Calculated properties

Crystal, Case, Theory, Remark, Initial-state contribution to the Zn 1s binding energy shift from the average over Zn atoms in the defect-free film [eV], "Initial-state contribution to the Zn 1s binding energy shift, referenced to the same atom with no defect present [eV]"
amorphous InGaZnO4 quenched at 270 K/ps, "Zn atom (bonded to 4 O; 3.87 Å from the defect) at an O vacancy (charge 0; the missing O was bonded to 1 In and 2 Zn; nearest metals Zn at 1.7 Å, Zn at 1.7 Å, In at 2.5 Å, Ga at 3.6 Å and Zn at 3.6 Å)", r2SCAN meta-GGA, not checked against measurements; a learned potential made the glass; with the core hole its sign may differ, -0.41, -0.18